Simulation summary

Compound & Symmetry & Case & Functional & Remark & Result \\
\hline
MgReN3 & Fmmm & - & r²SCAN & - & calculated E_g (direct) 1.02 eV \\
NiHfTe4 & Pmn21 & - & r2SCAN+rVV10 & - & heat of formation -0.55 eV per atom \\
Mo3CrC3 & Pmm2 & - & r²SCAN & - & ρ_calc 8.39 g/cm3; energy relative to competing phases 21 meV atom⁻¹; atomisation energy per atom 6.29 eV per atom; electronic density of states at the Fermi level N(E_F) 0.21 per eV per atom \\
NaAgF2 & P3m1 & - & HSE & - & calculated band gap E_g 3.37 eV \\
Cu5RuO4 & P-1 & - & r²SCAN & - & atomic volume 11.6 Å³ per atom \\
Tl9BiTe6 & I4/m & (130) surface plane & r2SCAN+rVV10 & - & surface formation energy 0.38 J/m² \\
Fe3Co4In & Im-3m & - & r²SCAN & - & ρ_calc 8.71 g/cm3; energy relative to competing phases 129 meV atom⁻¹; atomisation energy per atom 4.45 eV per atom; electronic density of states at the Fermi level N(E_F) 0.18 per eV per atom \\
Co2IrO4 & Pmn21 & - & r2SCAN+U & - & atomic volume 11.3 Å³ per atom \\
La2O3 & Pbcn & (211) surface plane & r²SCAN & perhaps lowered by a distortion & surface formation energy 0.90 J/m² \\
Ba2Bi2OSe4 & P212121 & - & r²SCAN & - & atomic volume 30.3 Å³ per atom \\
Ba4Be4Si19 & P42mc & - & r²SCAN & - & bulk modulus B 76 GPa \\
BeAlAsTe & R3m & - & r2SCAN+rVV10 & - & calculated band gap E_g 1.96 eV \\